| formula | space group | case | theory | remark | result |
|---|---|---|---|---|---|
| CaNi2P2 | I4/mmm | - | HSE | - | DOS near E_F (about ±0.2 eV) 0.306 states/eV per atom |
| L12 TiRh3 | - | [111] axis strained uniaxially by +1.5% | LDA (VWN) | - | DOS near E_F (about ±0.2 eV) 0.950 states/eV per atom; Fermi-surface average of v_F 3.971 10⁵ m/s |
| LaPdGa6 | P4/mmm, tetragonal | - | HSE | doubtful | DOS near E_F (about ±0.2 eV) 0.249 states/eV per atom |
| ordered Zn0.75Mg0.25 | P63/mmc, hexagonal | lattice fixed to that of Zn3Al | r²SCAN | - | DOS near E_F (about ±0.2 eV) 0.285 states/eV per atom |
| AuInSn | P4/nmm, tetragonal | - | GGA-PBEsol | - | DOS near E_F (about ±0.2 eV) 0.371 states/eV per atom; intraband plasma frequency ω_p (isotropic average) 7.631 eV; intraband plasma frequency ω_p (E ∥ ab) 8.161 eV; intraband plasma frequency ω_p (E ∥ c) 6.440 eV; product of resistivity and electron mean free path, averaged over directions 10.30 10⁻¹⁶ Ω m²; bulk resistivity × MFP, basal plane 9.344 10⁻¹⁶ Ω m² |
| Y3PtAl3Sn2 | P-62m, hexagonal | - | HSE12s | - | DOS near E_F (about ±0.2 eV) 0.412 states/eV per atom |
| Pd | Fm-3m | +1.2% uniaxial strain along [110] | vdW-DF3-opt1 | - | DOS near E_F (about ±0.2 eV) 2.252 states/eV per atom; Fermi-surface average of v_F 2.875 10⁵ m/s |
| LiMgLaPd2 | I-4m2, tetragonal | +1.6% uniaxial deformation along [100], cell otherwise fixed | WC | - | DOS near E_F (about ±0.2 eV) 0.488 states/eV per atom |